Computed values

At the r2SCAN+rVV10 level, BL V₂NiSe₄ shows a vertical gap between the layers' outermost atomic centres of 3.039 Å.